compound; symmetry; case; functional; remark; result
amorphous InGaZnO4 with 6.9 OH per nm²; -; "C atom (in C4H13HfN2O; bonded to 3 H and N; one of 4 alike) of the adsorbed product of the step O-Hf(NMe2)3* + H2O → O-Hf(NMe2)2(OH)* + HNMe2 (earlier: Hf(NMe2)4 binds at O-H and loses NMe2 as HNMe2), coverage 0.86 per nm²"; PBEsol ΔSCF on r²SCAN+rVV10 geometries; "not checked against measurements; one small patch, and a learned potential made the glass; the surface is metastable, as it has a lower form; the product may have lower forms"; core-level C 1s binding-energy shift relative to C bonded to 3 H and N in gaseous Hf(NMe2)4, a mean over 8 such atoms -0.39 eV
clean monoclinic ZrO2(-111) surface; -; C atom (bonded to 2 H and 2 C) of intact adsorbed EtCOOH, coverage = 0.75/nm2; PBEsol ΔSCF on r²SCAN+rVV10 geometries; "not checked against measurements; at best metastable, as a reacted form is lower; a bond of the surface opens"; core-level C 1s binding-energy shift (relative to C bonded to 2 H and 2 C in gaseous EtCOOH) -1.49 eV
(0001) face of beta-Si3N4 with surface densities of 6.0 nm⁻² F and 6.0 nm⁻² NH; -; "C atom (in C11H13Hf; bonded to 3 H and Hf) of reacted HfCp2Me2 (split into C11H13FHf (with F from the slab, with no bond to the surface) and CH3 (on Si)), coverage = 0.67/nm2"; r²SCAN ΔSCF on r²SCAN+rVV10 geometries; "not checked against measurements; other products may be lower"; "core-level C 1s binding-energy shift (relative to C bonded to 3 H and Hf in gaseous HfCp2Me2) -0.04 eV; initial-state part of the C 1s shift (relative to C bonded to 3 H and Hf in gaseous HfCp2Me2) 0.72 eV; final-state (screening) part of the C 1s shift (relative to C bonded to 3 H and Hf in gaseous HfCp2Me2) -0.76 eV"
(2×2) phase of fcc-site O on Ir(111) at 1/4 ML coverage; -; "C atom (in C4CrO4; bonded to O and Cr, and to 2 Ir of the surface) of reacted Cr(CO)6 (split into C4CrO4 (on Ir), CO2 (with O from the slab, with no bond to the surface) and CO (on Ir)), coverage = 0.98/nm2"; RPBE ΔSCF on r²SCAN+rVV10 geometries; "not checked against measurements; other products may be lower"; C 1s BE shift (adsorbate-free surface WF added, ref. C bound to O and Cr in Cr(CO)6 gas) -2.16 eV
clean monoclinic HfO2(-111) surface; -; "C atom (bonded to H and 2 C; one of 4 alike) of intact adsorbed MgCp2, coverage = 0.76/nm2"; PBEsol ΔSCF on r²SCAN+rVV10 geometries; "not checked against measurements; partly dissociated, with a bond stretched by over 18%"; C 1s core-level shift with respect to C bound to H, 2 C and Mg in gas-phase magnesocene -0.84 eV
clean Ru(0001); -; C atom (bonded to H and 2 C) of intact adsorbed HfCp2Me2, coverage = 0.99/nm2; r²SCAN ΔSCF on r²SCAN+rVV10 geometries; "not checked against measurements; partly dissociated, with a bond stretched by over 18%"; "core-level C 1s binding-energy shift (relative to C bonded to H, 2 C and Hf in gaseous HfCp2Me2, after adding the adsorbate-free surface's work function) -0.90 eV; initial-state part of the C 1s shift (relative to C bonded to H, 2 C and Hf in gaseous HfCp2Me2, after adding the adsorbate-free surface's work function) 1.88 eV; final-state (screening) part of the C 1s shift (relative to C bonded to H, 2 C and Hf in gaseous HfCp2Me2, after adding the adsorbate-free surface's work function) -2.78 eV"
bare Cu2O(111); -; "C atom (in C8H21N2Si; bonded to 2 H, N and C; one of 4 alike) of reacted SiH2(NEt2)2 (split into C8H21N2Si (on Cu and O) and H (on Cu)), coverage 0.81 per nm²"; r²SCAN ΔSCF on r²SCAN+rVV10 geometries; "not checked against measurements; another termination may be more stable; the surface is metastable, as it has a lower form; includes a rearrangement of the slab; other products may be lower"; "C 1s BE shift vs. the C bonded to C, N and 2 H in bis(diethylamino)silane vapour 0.50 eV; initial-state part of the C 1s shift (relative to C bonded to 2 H, N and C in gaseous SiH2(NEt2)2) 1.63 eV; final-state (screening) part of the C 1s shift (relative to C bonded to 2 H, N and C in gaseous SiH2(NEt2)2) -1.13 eV"
wurtzite AlN; -; Ge_{Al}-C_{N}, charge -2, atom: C with 3 Al at 1.92 to 1.93 Å and 1 Ge at 1.96 Å, part of the defect; r²SCAN ΔSCF; such values missed their lab check; "C 1s core-level binding energy shift relative to substitutional C on the N site in charge state -1 0.31 eV; initial-state component of the C 1s XPS chemical shift, referenced to carbon substituting for nitrogen in the -1 charge state 0.54 eV; core-hole screening contribution to the C 1s binding-energy shift with respect to substitutional C_N with charge -1 -0.23 eV"
gaseous cyclohexene; -; "C atom (bonded to 2 H and 2 C; C-C 1.53 Å; one of 2 alike), free molecule"; all-electron r²SCAN ΔSCF on r²SCAN+rVV10 geometries; -; C 1s core-level shift with respect to C bound to 4 H atoms in gaseous CH4 -0.42 eV
bare Cu(111); -; "C atom (in C5H5; bonded to H and 2 C, and to Cu of the surface; one of 5 alike) of reacted LaCp3 (split into C10H10La (on Cu) and C5H5 (on Cu)), coverage 1.14 per nm²"; RPBE ΔSCF on r²SCAN+rVV10 geometries; "not checked against measurements; other products may be lower"; core-level C 1s binding-energy shift (relative to C bonded to H, 2 C and La in gaseous LaCp3, after adding the adsorbate-free surface's work function) -0.66 eV
bare cubic TaN(100), distorted; -; "C atom (bonded to 2 H, O and C; one of 4 alike) of intact adsorbed Si(OEt)4, coverage 0.65 per nm²"; RPBE ΔSCF on r²SCAN+rVV10 geometries; "not checked against measurements; the thin slab distorts; the surface is metastable, as it has a lower form; the slab is probably too thin, so it may be 0.4 eV off; the hole is probably overscreened in this small cell"; core-level C 1s binding-energy shift (relative to C bonded to 2 H, O and C in gaseous Si(OEt)4, after adding the adsorbate-free surface's work function) -1.37 eV
C; Fd-3m; Ir on C's site, charge +1, atom: C with 3 C at 1.51 Å and 1 Ir at 1.83 Å, 1.8 Å from the defect; r²SCAN ΔSCF; "such values missed their lab check; one k-point can split like atoms by about 0.3 eV"; "EB(C 1s) − EB(C 1s, perfect crystal) 0.45 eV; initial-state component of the carbon 1s XPS chemical shift, referenced to the defect-free host 0.76 eV; ΔEB(C 1s) due to final-state effects (vs. the pristine host) -0.31 eV"
bare TiO2 anatase (101) surface; -; C atom (bonded to H, O and 2 C) of intact adsorbed AlMe2(OiPr), coverage = 0.86/nm2; PBEsol ΔSCF on r²SCAN+rVV10 geometries; not checked against measurements; C 1s core-level shift (CLS) referenced to the C atom with H, O and 2 C neighbors in gas-phase Al(CH3)2(OiPr) -0.39 eV
silanol-terminated SiO2 (α-cristobalite, (101) face) with 4.9 single ≡Si–OH sites per nm²; -; "C atom (in C16H41N4Nb; bonded to 3 H and C; one of 9 alike) of reacted Nb(NtBu)(NEt2)3 (turned into C16H41N4Nb (with H2 from the slab, on O)), coverage = 0.61/nm2"; r²SCAN ΔSCF on r²SCAN+rVV10 geometries; "not checked against measurements; other products may be lower"; "core-level C 1s binding-energy shift (relative to C bonded to 3 H and C in gaseous Nb(NtBu)(NEt2)3, a mean over 9 such atoms) 0.73 eV; initial-state part of the C 1s shift (relative to C bonded to 3 H and C in gaseous Nb(NtBu)(NEt2)3, a mean over 9 such atoms) 1.18 eV; final-state (screening) part of the C 1s shift (relative to C bonded to 3 H and C in gaseous Nb(NtBu)(NEt2)3, a mean over 9 such atoms) -0.45 eV"
bare In0.5Ga0.5As(110); -; C atom (bonded to O, and to Ga of the surface) of intact adsorbed CO, coverage 0.69 per nm²; r²SCAN ΔSCF on r²SCAN+rVV10 geometries; "not checked against measurements; the alloy is an ordered stand-in; less sure, as electrons probably drifted into a level that the hole pulls down"; "C 1s core-level shift (CLS) from the line of C bound to O in gas-phase CO -4.20 eV; final-state effect on the C 1s core-electron binding energy shift from C bonded to O in gaseous CO -5.65 eV"
amorphous Al2O3 with 7.2 OH groups/nm²; -; "C atom (bonded to 3 H and C; 5.2 Å above the adsorbate-free surface's top heavy atom; one of 3 alike) of intact adsorbed Hf(NEtMe)4, coverage = 0.45/nm2"; HSE06 ΔSCF on r²SCAN+rVV10 geometries; "not checked against measurements; one small patch, and a learned potential made the glass; the surface is metastable, as it has a lower form; at best metastable, as a reacted form is lower"; C 1s BE shift referenced to C attached to 3 H and one C in TEMAHf vapor 0.01 eV
bare (0001)-oriented slab of hexagonal La2O3; -; C atom (bonded to 2 O and C, and to O and La of the surface) of intact adsorbed acetic acid, coverage = 0.83/nm2; PBEsol ΔSCF on r²SCAN+rVV10 geometries; "not checked against measurements; at best metastable, as a reacted form is lower; a little less sure, as it converged slowly"; C 1s core-level shift with respect to C bound to 2 O and another C in gaseous AcOH -2.04 eV
clean Al(111); -; "C atom (in C8H13Pt; bonded to H, 2 C and Pt; one of 4 alike) of the adsorbed product of the step Pt(MeCp)Me3 → Pt(MeCp)Me2* + Me*, coverage = 0.91/nm2"; r²SCAN ΔSCF on r²SCAN+rVV10 geometries; "not checked against measurements; the product may have lower forms"; "core-level C 1s binding-energy shift (relative to C bonded to H, 2 C and Pt in gaseous Pt(MeCp)Me3, C-C 1.43 Å, C-Pt 2.33 Å, after adding the adsorbate-free surface's work function) -1.47 eV; initial-state part of the C 1s shift (relative to C bonded to H, 2 C and Pt in gaseous Pt(MeCp)Me3, C-C 1.43 Å, C-Pt 2.33 Å, after adding the adsorbate-free surface's work function) 0.34 eV; final-state (screening) part of the C 1s shift (relative to C bonded to H, 2 C and Pt in gaseous Pt(MeCp)Me3, C-C 1.43 Å, C-Pt 2.33 Å, after adding the adsorbate-free surface's work function) -1.81 eV"
H–Si(110) (one Si–H bond per top-layer atom); -; "C atom (in C5H3F6O2; bonded to H and 2 C) of reacted hexafluoroacetylacetone (enol) (turned into C5H3F6O2 (with H from the slab, on Si)), coverage = 0.80/nm2"; r²SCAN ΔSCF on r²SCAN+rVV10 geometries; "not checked against measurements; other products may be lower"; "C 1s BE shift from C bonded to H and 2 C in Hhfac vapor -2.18 eV; initial-state part of the C 1s shift (relative to C bonded to H and 2 C in gaseous Hhfac) -0.76 eV; final-state (screening) part of the C 1s shift (relative to C bonded to H and 2 C in gaseous Hhfac) -1.42 eV"
hydroxylated wurtzite ZnO(0001) (5.6 bridging OH/nm²); -; C atom (bonded to O and 2 C) of intact adsorbed acetylacetone (enol), coverage = 0.92/nm2; PBEsol ΔSCF on r²SCAN+rVV10 geometries; "not checked against measurements; the slab has an unscreened polarization field; at best metastable, as a reacted form is lower; a bond of the surface opens; less sure, as electrons probably drifted into a level that the hole pulls down"; ΔEb(C 1s) relative to the C site in an isolated Hacac molecule bonded to O and 2 C (non-H neighbors at 1.25, 1.43 and 1.50 Å) -2.99 eV
bare Mo(110); -; "C atom (in C2H6FSi; bonded to 3 H and Si) of reacted SiMe3F (split into C2H6FSi (on Mo) and CH3 (on Mo)), coverage 0.89 per nm²"; r²SCAN ΔSCF on r²SCAN+rVV10 geometries; "not checked against measurements; other products may be lower"; "core-level C 1s binding-energy shift (relative to C bonded to 3 H and Si in gaseous SiMe3F, after adding the adsorbate-free surface's work function) -1.20 eV; initial-state part of the C 1s shift (relative to C bonded to 3 H and Si in gaseous SiMe3F, after adding the adsorbate-free surface's work function) 0.96 eV; final-state (screening) part of the C 1s shift (relative to C bonded to 3 H and Si in gaseous SiMe3F, after adding the adsorbate-free surface's work function) -2.16 eV"
amorphous Ta2O5 with 4.7 OH groups/nm²; -; "C atom (in C9H17N2Zr; bonded to H, 2 C and Zr; one of 5 alike) of the adsorbed product of the step O-H* + ZrCp(NMe2)3 → O-Zr(C5H5)(NMe2)2* + HNMe2, coverage = 0.79/nm2"; r²SCAN ΔSCF on r²SCAN+rVV10 geometries; "not checked against measurements; one small patch, and a learned potential made the glass; the surface is metastable, as it has a lower form; the product may have lower forms"; "C 1s ΔBE relative to C bonded to H, 2 C and Zr in gaseous CpZr(NMe2)3 -0.26 eV; initial-state part of the C 1s shift (relative to C bonded to H, 2 C and Zr in gaseous ZrCp(NMe2)3) 0.59 eV; final-state (screening) part of the C 1s shift (relative to C bonded to H, 2 C and Zr in gaseous ZrCp(NMe2)3) -0.85 eV"
monoclinic HfO2(001) between Ti3AlC(001) electrodes; -; "C atom (bonded to 5 Ti at 2.01 to 2.13 Å; 2.1 Å from the defect's centre; 2.0 Å into the electrode from the electrode's outer plane) at a Ti vacancy (in the electrode's outer plane) in a stack"; PBEsol ΔSCF on r²SCAN geometries; "atoms' shifts narrowly missed their lab check; one small model of the interface; atoms move off their sites; the stack's own moments are left out"; "ΔEB(C 1s) relative to the same atom in the defect-free system -0.27 eV; C 1s initial-state shift referenced to the same atom without the defect -0.15 eV; final-state contribution to the C 1s core-level shift relative to the same atom without the defect -0.12 eV"
bare bixbyite In2O3(111); -; "C atom (bonded to H, 2 C and Hf; one of 5 alike) of intact adsorbed HfCp(NMe2)3, coverage 0.56 per nm²"; HSE06 ΔSCF on r²SCAN+rVV10 geometries; "not checked against measurements; at best metastable, as a reacted form is lower"; BE(C 1s) − BE(C 1s of C bonded to H, 2 C and Hf in gaseous HfCp(NMe2)3) 0.01 eV